Computed values

At the DFT (r2SCAN) level, NpGa₂Si [Cmcm, no. 63] (species: H2O O2) shows an exothermicity of the H₂O uptake reaction of 2.86 eV per molecule, a first-step H₂O uptake by mass of 0.9 %, an exothermicity of the O₂ uptake reaction of 9.42 eV per molecule and a first-step O₂ uptake by mass of 2.6 %.